Calculated properties

3C-carborundum (F-43m), Ti_C, net charge +2, off-centre Ti in the optimised geometry, akin to an interstitial with an adjacent vacancy, scattering by mobile carriers omitted
functional: r2SCAN + T-matrix and Boltzmann transport
remark: this method missed its lab check on dopants that give free carriers; the defect's scattering is probably a little low; may not be converged in the phonon mesh
threshold defect concentration (lowering the lattice thermal conductivity at 300 K by 10%): 2.4e+18 cm⁻³
threshold defect concentration (lowering the lattice thermal conductivity at 300 K by 50%): 4.4e+19 cm⁻³